DFT results

When the cleavage of the Si–O bond by H3PO4 in water for the Si(OH)3-OSi(OH)3 cluster model of SiO2 (2 extra explicit H2O, [etchant] = 1 M, associative alternative to the lowest pathway found) is calculated with ωB97M-V/C-PCM//B3LYP-D4 (remark: this method missed its lab check), the Δ‡G at 25 °C (greatest increase from the reactants or any preceding local minimum) is 68.0 kJ mol⁻¹.
We ran PBE0-D3(BJ)/SMD//B3LYP-D4 on the aqueous oxidation of the Si-P bond of SiH2(OH)-PH2 (a cluster model of phosphorus-doped silicon) by H2O2 with HCl (3 extra explicit water molecules, etchant 1 M with components pre-complexed, non-lowest alternative, multi-step oxidation) (remark: this method missed its lab check) and found that its Δ‡G at 25 °C (greatest increase from the reactants or any preceding local minimum) is 82.0 kJ mol⁻¹.
We ran LC-ωPBE-D3(BJ)/SMD//B3LYP-D4 on Si-Si bond cleavage in SiH(SiH3)2-SiH3 (a cluster model of silicon) by HF2⁻ in aqueous solution (associative attack at 1 molar etchant, with 2 more water molecules included explicitly) (remark: this method missed its lab check) and found that its Δ‡G at 25 °C (greatest increase from the reactants or any preceding local minimum) is 120.7 kJ mol⁻¹ and its common logarithm of the transition-state theory (TST) rate per bond per second in 1 molar etchant at 25 °C is -8.4.
We ran ωB97M-V/SMD//B3LYP-D4 on the aqueous cleavage of the Ti-O bond of Ti(OH)3-OTi(OH)3 (a cluster model of TiO2) by F⁻ (2 further explicit waters, etchant at 1 mol/L, an alternative to the lowest path found, a path on which the metal first binds the new group) (remark: this method missed its lab check; the metal has fewer neighbors than in many solids, so may react far more easily than its film; the metal may hold too few waters; ωB97M-V's barriers on metals are below measured ones; forms with a further bridge, which can be much lower, were left out) and found that its Δ‡G at 25 °C (greatest increase from the reactants or any preceding local minimum) is 52.6 kJ mol⁻¹.
When the aqueous cleavage of the Si-N bond of Si(NHSiH3)(OH)2-NHSiH3 (a cluster model of silicon nitride) by water (helped by H3PO4) (3 further explicit waters, etchant at 1 mol/L, associative path) is calculated with LC-ωPBE-D3(BJ)/SMD//B3LYP-D4 (remark: this method missed its lab check; another of the molecules may react from a side branch more easily; ωB97M-V's Si-N barriers are far below those from measured etch rates), the Δ‡G at 25 °C (greatest increase from the reactants or any preceding local minimum) is 50.4 kJ mol⁻¹ and the common logarithm of the transition-state theory (TST) rate per bond per second in 1 molar etchant at 25 °C is 4.0.
When wet-chemical Si-H bond oxidation by aqueous PAA (peracetic acid) in a SiH2(SiH3)-H cluster representing silicon (3 additional explicit water molecules, 1 M etchant, stepwise oxidation, alternative to the lowest pathway found) is calculated with ωB97M-V/C-PCM//B3LYP-D4 (remark: this method missed its lab check), the Δ‡G at 25 °C (greatest increase from the reactants or any preceding local minimum) is 153.9 kJ mol⁻¹.
We ran r2SCAN-D4/SMD//B3LYP-D4 on Si-C bond breaking by HF in the water-solvated Si(OH)3-CH3 cluster model of a low-permittivity organosilicate (no further explicit waters, etchant at 1 mol/L, an alternative to the lowest path found, direct path with no adduct) (remark: this method missed its lab check) and found that its Δ‡G at 25 °C (greatest increase from the reactants or any preceding local minimum) is 149.6 kJ mol⁻¹.
When OH⁻-induced cleavage of the In-O bond in the In(OH)2(H2O)-OSn(OH)3 cluster model of an In, Ga, Zn or Sn oxide (e.g. IGZO or ITO), in aqueous solution (3 extra explicit H2O, [etchant] = 1 M, hydrolysis pathway) is calculated with r2SCAN-D4/SMD//B3LYP-D4 (remark: this method missed its lab check; the metal has fewer neighbors than in many solids, so may react far more easily than its film; the metal may hold too few waters; ωB97M-V's barriers on metals are below measured ones; forms with a further bridge, which can be much lower, were left out), the Δ‡G at 25 °C (greatest increase from the reactants or any preceding local minimum) is 36.5 kJ mol⁻¹ and the common logarithm of the transition-state theory (TST) rate per bond per second in 1 molar etchant at 25 °C is 6.4.
We ran ωB97M-V/SMD//B3LYP-D4 on aqueous-phase rupture of the Ga–N linkage in Ga(OH)2(H2O)-NHGa(OH)2(H2O), a cluster mimicking GaN, by HF2⁻ in the presence of NH4⁺ (3 extra explicit H2O, [etchant] = 1 M (pre-associated), not the lowest path found, metal first coordinates the incoming group) (remark: this method missed its lab check; the metal has fewer neighbors than in many solids, so may react far more easily than its film; the metal may hold too few waters; ωB97M-V's barriers on metals are below measured ones; forms with a further bridge, which can be much lower, were left out) and found that its Δ‡G at 25 °C (greatest increase from the reactants or any preceding local minimum) is 83.4 kJ mol⁻¹.
We ran r2SCAN-D4/SMD//B3LYP-D4 on Si–Si cleavage through H3PO4-assisted water attack on SiH2F-SiH3 (a molecular model of silicon) in aqueous solution (associative attack at 1 molar etchant, with 3 more water molecules included explicitly) (remark: this method missed its lab check; the vibrations don't confirm a saddle) and found that its Δ‡G at 25 °C (greatest increase from the reactants or any preceding local minimum) is 97.4 kJ mol⁻¹ and its common logarithm of the transition-state theory (TST) rate per bond per second in 1 molar etchant at 25 °C is -4.3.
We ran r2SCAN-D4/SMD//B3LYP-D4 on Si–Si scission by aqueous NH4⁺/HF2⁻ in SiH2(OH)-SiH3 (Si cluster model) (extra explicit H2O: 3, etchant: 1 mol/L, preassociated, mechanism: associative) (remark: this method missed its lab check; rough, as its top isn't a saddle) and found that its Δ‡G at 25 °C (greatest increase from the reactants or any preceding local minimum) is 70.9 kJ mol⁻¹ and its common logarithm of the transition-state theory (TST) rate per bond per second with 1 molar pre-associated etchant at 25 °C is 0.4.
When the aqueous cleavage of the Ge-Si bond of Ge(OH)2-Si on an edge of a ten-atom cage cut from silicon and capped with H, as on a (100) face, with Si elsewhere (a cluster model of SiGe) by water (direct pathway with no adduct intermediate, in pure water, 3 extra water molecules treated explicitly) is calculated with LC-ωPBE-D3(BJ)/SMD//B3LYP-D4 (remark: this method missed its lab check; rough, as its top isn't a saddle; ωB97M-V's barriers for Ge and SiGe are far above those from measured etch rates), the Δ‡G at 25 °C (greatest increase from the reactants or any preceding local minimum) is 149.2 kJ mol⁻¹ and the log10 of the pseudo-first-order Eyring rate constant per bond in s⁻¹ at 25 °C in pure water is -13.3.